Calculated properties

| crystal | system | theory | remark | sulfur partial atomic charge (IAO scheme, ground state) [e] |
|---|---|---|---|---|
| amorphous Al2O3 on monolayer MoS2 | S atom (bonded to 3 Mo at 2.35 to 2.36 Å; 3.1 Å from the defect's centre; 1.5 Å into the monolayer MoS2 from the other interface) at an S vacancy (charge 0; 1.6 Å into the monolayer MoS2 from the interface) in a stack | HSE06 on HSE06+D3(BJ) geometries | one small model of the interface | -0.16 |